We ran ωB97X-D3(BJ) on the gas-phase abstraction Rh(MeCp)(chd) + NH2 → Rh(cyclo[CH2CHCHCHCHCH])(MeCp) + NH3 (chd: 1,3-cyclohexadiene) and found that its length of the first reactant's carbon–hydrogen bond undergoing reaction is 1.11 Å, its Mayer bond order of the reacting C-H bond in the first reactant is 0.94, its Rh Hirshfeld charge (first reactant) is 0.33 e and its first-reactant Hirshfeld net charge on the reacting C is -0.08 e.
When the ledge along [001] on the (110)-oriented surface of tungsten disilicide (WSi2) (C11b type, unreconstructed, single-layer step from the (320) vicinal, terrace width 11.3 Å, W atom of coordination 6 (cutoff 3.13 Å)) is calculated with PBEsol, the atomic shift from the bulk-truncated position perpendicular to the vicinal plane (positive toward the vacuum) is -0.17 Å, the mean bond strain with respect to the bulk crystal is -3.5 % and the centre of the occupied d band (ε_d − E_F) is -2.22 eV.
We ran r²SCAN+rVV10 on a single Al adatom on Mo(110) under 1.5% of biaxial tension and found that its shortest distance to an Mo atom at the most stable adsorption site is 2.54 Å, its adsorption height at the most stable site, measured from the clean surface's topmost atom is 1.90 Å, its Bader charge at the most stable site is 0.55 e and its abs(m_s) of the adatom from Hirshfeld partitioning, lowest-energy adsorption site is 0.00 μ_B.
We ran DD-RSH-CAM on substitutional iron on the tantalum site in B-tantala and found that its minimum Fe–O interatomic distance in charge state +1 is 1.86 Å, its Fe off-site displacement, q = +1 is 0.28 Å, its minimum Fe–O interatomic distance in charge state -1 is 1.93 Å, its Fe off-site displacement, q = -1 is 0.15 Å, its minimum Fe–O interatomic distance in charge state -2 is 1.88 Å and its Fe off-site displacement, q = -2 is 0.03 Å.
When a Ga atom (bonded to 4 O; 3.02 Å from the defect) at interstitial H (charge -1; as a hydroxyl; nearest metals Zn at 2.5 Å, Zn at 2.5 Å, Zn at 2.8 Å, Zn at 2.9 Å and Ga at 3.0 Å) in amorphous ternary oxide containing gallium and zinc in a mole ratio of 1 to 5 is calculated with r2SCAN (remark: not checked against measurements; a learned potential made the glass; metals trap two of the electrons, and in HSE06 such forms are almost never as stable as charge +1; includes a lasting rearrangement of the glass; without the cell's charged background, about 0.2 eV higher per unit of positive charge; with the core hole its sign may differ), the ΔE_B(Ga 1s, initial state) with respect to the pristine-film Ga average is 0.12 eV and the Ga 1s binding energy shift without final-state effects, relative to the same atom in the absence of the defect is 0.20 eV.
We ran PBE0-D3(BJ)/SMD//B3LYP-D4 on NH3-mediated hydrolytic Ge–Ge scission of GeH(GeH3)2-GeH3, a cluster model for germanium, in water (reactants plus 3 explicit H2O, etchant conc. 1 M, direct non-adduct route) (remark: this method missed its lab check; no saddle was found, so a constrained structure stands in for it) and found that its free energy ΔG at 25 °C of the first activated complex, in which Ge-O forms as Ge-Ge breaks, taking the separated reactants as zero is 130.8 kJ/mol.
When interstitial H near the interface of amorphous Al2O3 on amorphous Si3N4 (2.3 Å into the amorphous Si3N4 from interface 2, bonded to 1 N at charge +1, bonded to 1 Al + 1 Si at charge -1, Fermi level at the VBM of amorphous Si3N4, against H2 molecules) is calculated with r2SCAN (remark: one site in one model; the H stays a proton, with its electrons on the stack's own atoms; not checked against measurements), the formation energy for a defect charge of 0 is 1.77 eV.
We ran HSE06 on an O vacancy with added 2 H near the interface of amorphous Al2O3 on β-Ga2O3(-201) (3.3 Å into the β-Ga2O3 from interface 1) (remark: one site in one model; includes a wider rearrangement of the stack; its depth differs with its charge; not checked against measurements) and found that its passivation reaction energy (negative if exothermic) exchanging atoms with H2 molecules (Fermi level at mid-gap of β-Ga2O3) is -1.28 eV.
When the gas-phase ligand exchange PtF6 + BCl3 → PtClF5 + BCl2F is calculated with transition-state theory with Eckart tunneling on r²SCAN-D4//ωB97X-D3(BJ) (remark: not checked against measurements; in ωB97M-V at 300 °C it's limited by collisions, so only an upper bound; overstated, as the saddle lies below the reactants; strong spin-orbit coupling is left out), the log₁₀ of the second-order rate constant (cm³ molecule⁻¹ s⁻¹) in the infinite-pressure limit at 100 °C is -12.9, the log₁₀ of the second-order rate constant (cm³ molecule⁻¹ s⁻¹) in the infinite-pressure limit at 200 °C is -12.8, the log₁₀ of the second-order rate constant (cm³ molecule⁻¹ s⁻¹) in the infinite-pressure limit at 300 °C is -12.8 and the log₁₀ of the second-order rate constant (cm³ molecule⁻¹ s⁻¹) in the infinite-pressure limit at 400 °C is -12.8.
When an In atom (neighbours O at 2.07, 2.14, 2.15, 2.19 and 2.34 Å; nearest metal In at 3.29 Å; 2.66 Å from the defect) at an O vacancy (charge +2; the missing O was bonded to 4 In; nearest metals In at 2.2 Å, In at 2.6 Å, In at 2.7 Å, In at 3.1 Å and In at 3.6 Å) in a-In–Ga–Zn–O with cation ratio In:Ga:Zn = 3:1:1 is calculated with HSE06 ΔSCF on r²SCAN geometries (remark: not checked against measurements; a learned potential made the glass; without the cell's charged background, about 0.2 eV higher per unit of positive charge), the In 3d core-level shift (CLS) from the mean In binding energy in the pristine film is 0.46 eV.
We ran ωB97M-V/C-PCM//B3LYP-D4 on the aqueous Hf(OH)3-OHf(OH)3 + H2PO4⁻ reaction (Hf–O cleavage, HfO2 cluster model) (3 extra explicit H2O, [etchant] = 1 M, incoming ligand coordinates to the metal first) (remark: this method missed its lab check; includes the metal's uptake of water; the metal may hold too few waters; forms with a further bridge, which can be much lower, were left out) and found that its ΔG of the reactant complex vs. separated reactants (25 °C) is -141.9 kJ/mol, its first transition-state free energy referenced to the reactants at infinite separation (hafnium–oxygen bond formation, 25 °C) is -124.0 kJ/mol, its Gibbs free energy change from the separated reactants to the bond-intact intermediate bearing a new non-water ligand on the metal center at 25 °C is -200.9 kJ/mol, its G(TS2) − G(separated reactants) for Hf–O bond breaking with H transfer at 25 °C is -141.8 kJ/mol and its G(product complex) − G(separated reactants) at 25 °C is -164.9 kJ/mol.
We ran HSE06 on an O atom (bonded to 3 Al at 1.78 to 1.85 Å; 5.7 Å from the defect's centre; 2.4 Å into the amorphous Al2O3 from the interface) at interstitial O (charge -2; 0.3 Å into the amorphous Al2O3 from the interface) in a stack of amorphous Al2O3 on amorphous InGaZn4O7 (remark: one small model of the interface; includes a wider rearrangement of the stack; atoms move off their sites) and found that its ground-state IAO charge of O is -0.91 e.
When Ti replacing Zr in the TiN(001) / a-ZrO2 / TiN(001) stack with 5.2 O atoms per nm² in excess (interface #1, 2.3 Å from the electrode's outermost atomic layer, first shell of 1 N and 6 O, 8.6×10¹³/cm²) is calculated with HSE06 (remark: one site in one model; includes a wider rearrangement of the stack; a hybrid's energy for a metal is a doubtful reference; not checked against measurements), the formation energy at the electrode's Fermi level against hcp Ti and hcp Zr is 1.26 eV.
When an Cs atom inserted into amorphous Si2N2O (total charge +1, sample mean over the set of cells) is calculated with r2SCAN (remark: a learned potential made the glass), the Bader charge of Cs at the transition state of migration is 0.78 e, the total magnetic moment at the transition state of migration is 0.0 μ_B, the d_min(Cs–X), X = any atom, migration saddle point is 2.48 Å and the E_strain of the glass (transition state of migration) is 5.10 eV.
We ran HSE06//r²SCAN+rVV10 on a single Ag adatom on clean InP(110) (remark: the same calculation in r2SCAN+rVV10 missed its lab check on barriers) and found that its minimum activation energy for surface diffusion by hopping is 0.278 eV and its activation energy for adatom hopping in the second easiest direction is 0.717 eV.
When the reaction Si-C + HBr → Si-Br + H-C of one molecule with one Si-C bond in Si32C16O48H32 supercell representing OSG (SiCOH) with one CH2 bridge per three oxygen bridges (for one 1.87 Å Si–C bond selected for low product energy, attacked Si coordinated by 2 O and 2 C, leaving C by 2 H and 2 Si, at 103°, 114° and 116° to the breaking bond) is calculated with r²SCAN+rVV10 (remark: the glass is a bond-switching model), the calculated zone-center band gap of the bare supercell before adding the molecule is 5.43 eV, the calculated Γ–Γ gap of the periodic cell at the reactant-complex geometry is 5.47 eV, the calculated HOMO–LUMO gap of the transition-state cell at Γ is 4.65 eV and the calculated E_g (supercell, Γ, product state) is 5.42 eV.
We ran dielectric-dependent range-separated hybrid r²SCAN on As on Ga's site in free-standing monolayer GaSe (remark: such values missed their lab check) and found that its charge-state transition level (0/−1) referenced to the VBM is 2.75 eV, its charge-state transition level (0/−1) under the CBM is 0.99 eV and its defect level ε(0/-1) with respect to the vacuum level is -4.04 eV.
When a Ga atom (bonded to 5 O; 2.97 Å from the defect) at interstitial H (charge +1; as a hydroxyl; nearest metals Ga at 2.4 Å, Ga at 2.4 Å, Ga at 3.0 Å, Ga at 3.1 Å and In at 3.4 Å) in amorphous ternary oxide containing indium and gallium in a mole ratio of 1 to 2 is calculated with HSE06 on r²SCAN geometries (remark: such values missed their lab check; a learned potential made the glass), the gallium-71 quadrupolar coupling C_Q is 14.5 MHz.
When an O atom (bonded to 2 Ga and 2 Zn; 3.64 Å from the defect) at interstitial H (charge -1; as H on metal; nearest metals Zn at 1.6 Å, Zn at 1.8 Å, Ga at 2.9 Å, Zn at 3.2 Å and Zn at 3.3 Å) in amorphous Ga-Zn oxide (Ga:Zn = 1:1) is calculated with HSE06 on r²SCAN geometries (remark: such values missed their lab check; a learned potential made the glass; usually not the lowest form at this charge; the sign means little, as η is near 1), the C_Q(¹⁷O) is -2.64 MHz.
When acetic acid adsorbed on bare α-Al2O3(1-102) (molecular adsorption, coverage 0.82 nm⁻²) is calculated with rev-vdW-DF2//r²SCAN+rVV10 (remark: at best metastable, as a reacted form is lower in r2SCAN+rVV10), the adsorption energy (negative if bound) is -1.79 eV.
When a suspended (100)-oriented film, 1.06 nm in thickness, of titanium mononitride (TiN) (Fm-3m) (slab of 5 atomic layers, ordered Cl adlayer (5.6 atoms/nm²) on the top surface, 300 K, transport along [011]) is calculated with RPBE on rescaled r²SCAN geometries (remark: not checked against measurements), the ballistic conductance per unit width at E − E_F = -0.2 eV is 12.8 G₀/nm, the ballistic conductance per unit width at E − E_F = -0.1 eV is 13.6 G₀/nm, the ballistic conductance per unit width at E − E_F = +0.1 eV is 16.0 G₀/nm and the ballistic conductance per unit width at E − E_F = +0.2 eV is 16.6 G₀/nm.
We ran LC-ωPBE-D3(BJ)/SMD//B3LYP-D4 on the HO2⁻-mediated cleavage of the Si-N bond of the silicon nitride cluster model Si(OH)2F-NHSiH3 in water, the O-O bond of HO2⁻ staying intact (1 M etchant, 3 more waters treated explicitly, associative channel) (remark: this method missed its lab check) and found that its ΔG of the reactant complex vs. separated reactants (25 °C) is -20.3 kJ/mol, its first transition-state free energy referenced to the reactants at infinite separation (silicon–oxygen bond formation, 25 °C) is 13.1 kJ/mol, its Gibbs free energy at 25 °C of adduct intermediate Int1 referenced to the infinitely separated reactants is -15.3 kJ/mol, its Gibbs free energy of the second intermediate (adduct) relative to the separated reactants at 25 °C is 8.4 kJ/mol, its G(TS3, Si-N breaking) − ΣG(isolated reactants) at 25 °C is 24.3 kJ/mol and its G(product complex) − G(separated reactants) at 25 °C is -37.9 kJ/mol.
When lead atom replacing molybdenum in a free-standing 2H-MoS2 monolayer is calculated with r²SCAN+rVV10 (remark: the same atoms are lower as another defect; such values missed their lab check), the charge-state transition level (+1/0) referenced to the VBM is 0.18 eV, the charge-state transition level (+1/0) under the CBM is 1.59 eV, the defect level ε(+1/0) with respect to the vacuum level is -5.98 eV, the charge-state transition level (0/−1) referenced to the VBM is 1.01 eV, the charge-state transition level (0/−1) under the CBM is 0.75 eV and the defect level ε(0/-1) with respect to the vacuum level is -5.15 eV.
When a Zn atom (bonded to 5 O; 2.67 Å from the defect) at interstitial H (charge -1; as H on metal; nearest metals In at 1.9 Å, In at 2.0 Å, Zn at 2.7 Å, In at 2.9 Å and In at 3.5 Å) in amorphous ternary oxide containing indium and zinc in a mole ratio of 5 to 1 is calculated with r2SCAN (remark: not checked against measurements; a learned potential made the glass; usually not the lowest form at this charge; includes a lasting rearrangement of the glass; without the cell's charged background, about 0.2 eV higher per unit of positive charge; with the core hole its sign may differ), the ΔE_B(Zn 1s, initial state) with respect to the pristine-film Zn average is -0.49 eV and the Zn 1s binding energy shift without final-state effects, relative to the same atom in the absence of the defect is 0.09 eV.
We ran PBEsol on F atoms dispersed at random in the lattice interstices of tantalum metal (Ta) (Im-3m) (6.0 defects per 100 lattice sites) and found that its typical spacing from one fluorine atom to the closest other fluorine atom is 3.77 Å, its typical shortest F–Ta distance for each F atom is 2.07 Å and its typical spacing from one tantalum atom to the closest other tantalum atom is 2.75 Å.
We ran collision-limit rate theory on CCSD(T)//ωB97X-D3(BJ) on the gas-phase protolysis RhCl(CO)2 + HBr → RhBr(CO)2 + HCl (remark: the same calculation in ωB97M-V missed its lab check on rates; no saddle was found, and the real rate may be far lower) and found that its upper bound on log10(k_∞/cm³ molecule⁻¹ s⁻¹) at 100 °C is -9.5, its upper bound on log10(k_∞/cm³ molecule⁻¹ s⁻¹) at 200 °C is -9.5, its upper bound on log10(k_∞/cm³ molecule⁻¹ s⁻¹) at 300 °C is -9.4 and its upper bound on log10(k_∞/cm³ molecule⁻¹ s⁻¹) at 400 °C is -9.4.
We ran PBEsol on S diffusion along the coincidence interface of Cu(111) with Al-terminated wurtzite AlN(0001) (periodic interface cell with 13:9 surface cells, 13.9° between the lattices, AlN strain -2.2% × -2.2%) (remark: the same calculation in r2SCAN missed its lab check; an idealized interface) and found that its diffusion activation energy along [-101], including any defect formation is 2.04 eV, its diffusion activation energy along [1-21], including any defect formation is 2.04 eV, its activation energy in the easiest direction minus the bulk value is 0.43 eV and its activation energy in the easiest direction minus the bulk value, plus the segregation energy is -0.69 eV.
We ran PBEsol on the band of the antisymmetric N-H stretch of weakly hydrogen-bonded NH2 bonded to Si (4 modes per cell) at the reacting site before the step Ru(chd)(CO)3 → Ru(chd)(CO)2* + CO (chd = 1,3-cyclohexadiene) on β-Si3N4(0001) surface terminated with 6.0 NH2 and 6.0 NH per nm² (supercell cross-section 1.5 nm²) (remark: such values missed their lab check in r2SCAN+rVV10) and found that its intensity-weighted average harmonic wavenumber is 3509 cm⁻¹.
When an ordered monolayer of the carboxylic acid C3H6O2 (R-COOH → RCOO* + ½ H2, R = ethyl) on bare (110) surface of RuAl is calculated with optB88-vdW on rev-vdW-DF2 geometries (remark: not checked against measurements; r2SCAN+rVV10's magnetism here may be an artefact; a small difference, which magnifies errors), the differential reaction energy per molecule from 3.19 to 3.99 molecules/nm² (negative = favorable) is -1.5 eV and the differential reaction energy per molecule from 3.99 to 5.32 molecules/nm² (negative = favorable) is -2.1 eV.
When an O atom (bonded to 4 Zn; 3.51 Å from the defect) at an O vacancy holding one H (charge -1; as H on metal; the missing O was bonded to 1 In and 3 Zn; nearest metals In at 1.5 Å, Zn at 1.8 Å, Zn at 1.9 Å, Zn at 2.2 Å and In at 3.3 Å) in amorphous In-Zn oxide (In:Zn = 1:3) is calculated with r2SCAN (remark: not checked against measurements; a learned potential made the glass; it may ionize in a larger cell; metals trap two of the electrons, and in HSE06 such forms are almost never as stable as charge +1; without the cell's charged background, about 0.2 eV higher per unit of positive charge; with the core hole its sign may differ), the ΔE_B(O 1s, initial state) with respect to the pristine-film O average is -0.07 eV and the O 1s binding energy shift without final-state effects, relative to the same atom in the absence of the defect is -0.07 eV.
When the reaction Al(CH3)I* → AlI* + CH3* on Al/Cu-terminated η2-CuAl(001) (axes b < c < a) is calculated with rev-vdW-DF2 (remark: this method puts whole depositions too far uphill), the reaction energy with each species adsorbed separately is -0.07 eV.
We ran r²SCAN+rVV10 on rev-vdW-DF2 geometries on an ordered monolayer of the thiol C4H10S (R-SH → RS* + H*, R = butyl, H* on a surface anion) on β-Ga2O3, clean (010) surface (surface density 2.91 molecules per nm², 2 in each cell) (remark: this kind of calculation missed its lab check; such changes were mostly too negative) and found that its Φ_coated − Φ_uncoated (step in E_vac at zero band bending) is -1.10 eV.